First-principles data

[GGA-PBEsol] SiGe3C4 (P-43m), +3% biaxial strain in the (111) plane, other dimensions held: mean distance to the nearest neighbour = 1.953 Å, shortest distance from C to its first shell of neighbours = 1.913 Å, longest distance from C to its first shell of neighbours = 2.021 Å